Computed values

r²SCAN+U run on Li2PuF8 in I4/mmm, No. 139 finished: magnetisation = 0.17 T
DFT (r2SCAN) run on CaLaAgAu in F-43m, No. 216 finished: bulk modulus = 59 GPa
r²SCAN+rVV10 run on RbAu4TlP2 in I-4, No. 82 finished: electron density of states mass = 1.6 m_e, effective density of conduction states at 300 K = 4.9e+19 per cm³, distance to the next conduction band = 0.68 eV, hole mass = 1.2 m_e, hole density of states mass = 4.5 m_e, effective density of valence states at 300 K = 2.4e+20 per cm³
r²SCAN+rVV10 run on Cu2CdGeTeSe3 in Cm finished: gap slope with pressure = 50.7 meV/GPa, computed gap slope with log volume = -3.21 eV, computed least direct gap slope with log volume = -3.21 eV, hydrostatic bulk modulus = 63.3 GPa
DFT (r2SCAN) run on Y6SnP3S2 in C2/m, No. 12 finished: states at the Fermi level = 0.26 per eV per atom
r²SCAN shifted to the HSE06 gap run on AcMgAgP2 in P3m1, No. 156 finished: refractive index at 589 nm (across c) = 4.20, refractive index at 589 nm (along c) = 4.19
DFT (r2SCAN) run on Hf2AuSi2 in P4/mbm, No. 127 (remark: metallic, and in good metals electrons carry most of the heat) finished: bulk over shear modulus = 2.10, longitudinal sound speed = 4.66 km/s, transverse sound speed = 2.51 km/s, mean sound speed = 2.81 km/s, Debye temperature = 326 K, minimum lattice thermal conductivity = 0.82 W/(m K)
r²SCAN+rVV10 run on LiCmPo2 in R-3m finished: sizes of spin moments (with spin-orbit coupling, Cm) = 6.71 μB